Computed values

At the r2SCAN level, TiCoZn2 (space group Pmmn) shows a mean Bader basin volume V_Bader of Ti of 10.2 Å3, a mean Bader basin volume V_Bader of Co of 14.7 Å3 and a mean Bader basin volume V_Bader of Zn of 14.2 Å3.
According to r2SCAN, CoScC (space group C2/m) has a mean Bader basin volume V_Bader of Sc of 10.5 Å3, a mean Bader basin volume V_Bader of Co of 13.5 Å3 and a mean Bader basin volume V_Bader of C of 12.2 Å3.